{"formula": "NbPbBaKO6", "sg": "F-43m", "xc": "PBEsol", "low-frequency dielectric constant": 36.7}
{"formula": "ordered HgSe0.5S0.5", "sg": "P-4m2", "case": "under biaxial strain of -1.2% in the (100) plane", "xc": "PBE", "lowest zone-centre optic mode frequency (negative when imaginary) [cm⁻¹]": 17.80}
{"formula": "Fe7Ir", "sg": "P-6m2", "case": "at 4 GPa", "xc": "LDA+SOC", "atomic volume [Å^3/atom]": 10.0}
{"formula": "ordered Sc0.5In0.5N", "sg": "P4/mmm", "xc": "PBE", "remark": "doubtful", "reciprocal of the direction-averaged inverse hole effective mass [m₀]": 0.510}
{"formula": "ordered BaZr0.5Ti0.5O3", "sg": "P4/mmm", "case": "+1.6% [110] uniaxial strain, lateral dimensions fixed", "xc": "r²SCAN", "computed minimum direct energy gap [eV]": 2.344}
{"formula": "Heusler SnCuRh2", "sg": "Fm-3m", "case": "under biaxial strain of +3.6% in the (001) plane", "xc": "PBE", "crystal density [g/cm^3]": 10.43, "average nearest-neighbor distance [Å]": 2.721, "min. Rh–1NN distance [Å]": 2.721, "maximum distance from Rh to its first-shell neighbors [Å]": 2.721, "out-of-plane strain ε⊥ for the (001) orientation [%]": -4.204}
{"formula": "HfSiC2", "sg": "P3m1", "case": "-0.5% biaxial strain in the (11-20) plane", "xc": "HSE06", "computed band gap [eV]": 1.57}
{"formula": "Co-Al compound CoAl2", "sg": "P-3m1", "xc": "PBEsol", "net magnetic moment μ [Bohr magnetons per atom]": 0.12}
{"formula": "CrTaTe4 (chromium tantalum telluride)", "sg": "P2/m", "case": "-1% uniaxial deformation along [010]", "xc": "rev-vdW-DF2", "electronic DOS in a window of about ±0.2 eV centered on the Fermi energy [states/eV per atom]": 0.393, "DOS spin polarization near EF [%]": -8.21, "max. atomic spin moment ms [μB]": 2.657, "strain energy [meV atom⁻¹]": 0.451, "σ (uniaxial, tension positive) [GPa]": -0.620}
{"formula": "ordered Ge0.1Si0.9", "sg": "R3m", "case": "+2% [1-100] uniaxial strain, lateral dimensions fixed", "xc": "PBE", "computed minimum direct energy gap [eV]": 1.112}
{"formula": "Ta2O5", "sg": "Pmmn", "xc": "PBE", "remark": "doubtful: it includes the strain energy of another functional's geometry", "heat of formation [eV/atom]": -2.82, "experiment": "Ta2O5 (β, orthorhombic): formation enthalpy -2047.3 kJ/mol"}
{"formula": "In2BAl2As5", "sg": "R3m", "xc": "PBEsol", "remark": "doubtful", "electronic DOS in a window of about ±0.2 eV centered on the Fermi energy [states/eV per atom]": 0.035}